Simulation summary

## C4H8N2O2Se in P-1
r2SCAN+D3(BJ) results
remark: doubtful
hole mass (harmonic mean over directions): 3.689 m_e

## SiI3At in Pmn21, under 4 GPa pressure
r2SCAN+D3(BJ) results
hole mass (harmonic mean over directions): 0.677 m_e

## C13H10N4Se5 in C2
r2SCAN+D3(BJ) results
remark: doubtful: the cells may differ in a second way, such as a distortion that only some of them made, so their differences needn't come from the stated change
hole mass (harmonic mean over directions): 1.198 m_e

## palmierite-type barium orthovanadate, (0001) plane strained biaxially by +2%, remaining dimensions unchanged
DFT (PBEsol) results
hole mass (harmonic mean over directions): 2.263 m_e
mean in-plane stress, positive in tension: 2.976 GPa

## C4H5BrN2O in P-1, -3% biaxial strain in the (001) plane
r2SCAN+D3(BJ) results
hole mass (harmonic mean over directions): 2.974 m_e
energy relative to the unstrained cell: 1.508 meV/atom
mean in-plane stress, positive in tension: -0.798 GPa

## HfSn2S4Se2 in P-3m1
r2SCAN+D3(BJ) results
hole mass (harmonic mean over directions): 0.508 m_e
median energy of the optical transitions: 5.261 eV

## Mg3Zn3Se5Te in P3m1
r2SCAN meta-GGA results
hole mass (harmonic mean over directions): 0.342 m_e

## LiNaTa2S6 in Amm2
r2SCAN meta-GGA results
hole mass (harmonic mean over directions): 1.138 m_e

## Al7AsSb6 in I-4m2
mBEEF results
hole mass (harmonic mean over directions): 0.231 m_e

## CuPN2 in I-42d, [001] axis strained by -2.4%, remaining dimensions unchanged
WC results
remark: doubtful
hole mass (harmonic mean over directions): 2.028 m_e

## double perovskite strontium aluminum tantalate, +0.5% biaxial strain parallel to (110)
vdW-DF3-opt2 results
hole mass (harmonic mean over directions): 1.148 m_e

## gallium(III) sulfide in Cm, uniaxial strain ε = +1.6% along [001]
rVV10 results
remark: doubtful
hole mass (harmonic mean over directions): 1.095 m_e

## C8H20Cu2I2N4S4 in P-1
rVV10 results
remark: doubtful
hole mass (harmonic mean over directions): 4.183 m_e

## Ga5N2P2As in Imm2
rSCAN results
remark: doubtful
hole mass (harmonic mean over directions): 0.231 m_e

## MgWN2 in P63/mmc, (0001) plane strained biaxially by +2%, remaining dimensions unchanged
DFT (PBEsol) results
hole mass (harmonic mean over directions): 0.359 m_e
energy relative to the unstrained cell: 16.87 meV/atom
mean in-plane stress, positive in tension: 14.21 GPa

## bismuth tungstate in Aea2, +1% biaxial strain parallel to (100)
DFT (PBEsol) results
hole mass (harmonic mean over directions): 3.999 m_e
energy relative to the unstrained cell: 1.071 meV/atom
mean in-plane stress, positive in tension: 1.198 GPa

## carbonyl sulfide in R3m, under 4.5 GPa pressure
optB88-vdW results
hole mass (harmonic mean over directions): 2.485 m_e

## CaBi2TiO6 in R3, at 16 GPa
AM05 results
hole mass (harmonic mean over directions): 0.998 m_e

## Li3SO4F in P-43m
DFT (PBEsol) results
remark: doubtful
hole mass (harmonic mean over directions): 4.285 m_e

## Li2GeTe3 in Cc
HSE06 hybrid DFT results
hole mass (harmonic mean over directions): 0.721 m_e

## Ba3ZrTi2O9 in P-3m1
r2SCAN meta-GGA results
hole mass (harmonic mean over directions): 1.218 m_e

## GaBN2 in P3m1, -2% biaxial strain parallel to (0001)
WC results
hole mass (harmonic mean over directions): 0.723 m_e

## InAlO3 in R3c, -0.5% biaxial strain in the (0001) plane
rev-vdW-DF2 results
hole mass (harmonic mean over directions): 2.469 m_e

## barium aluminum niobate in Fm-3m, +2% biaxial strain parallel to (111)
HSE06 hybrid DFT results
remark: doubtful: the result may have an error that comes from the set-up or the analysis
hole mass (harmonic mean over directions): 1.253 m_e

## HfTiO4 in Pm
TASK results
hole mass (harmonic mean over directions): 1.345 m_e

## thallium hexachlorostannate in Fm-3m, (001) plane strained biaxially by +1.5%, remaining dimensions unchanged
DFT (PBEsol) results
remark: doubtful
hole mass (harmonic mean over directions): 1.506 m_e

## MgGaScSe2STe in P1, constrained to the MgGaAlSe2STe lattice
r2SCAN meta-GGA results
hole mass (harmonic mean over directions): 1.340 m_e

## Pb2Zn2SSe3 in P3m1
r2SCAN meta-GGA results
hole mass (harmonic mean over directions): 0.504 m_e

## Sc4SeSTe4 in Pm
r2SCAN+D3(BJ) results
hole mass (harmonic mean over directions): 0.279 m_e

## K6ZnCdH10 in I-42m
DFT (PBEsol) results
hole mass (harmonic mean over directions): 1.821 m_e

## BaCuSeF in P4/nmm
DFT-LDA results
hole mass (harmonic mean over directions): 0.630 m_e

## Ba3MgTa2O9 in P-3m1, at 3 GPa
r2SCAN meta-GGA results
remark: doubtful
hole mass (harmonic mean over directions): 1.293 m_e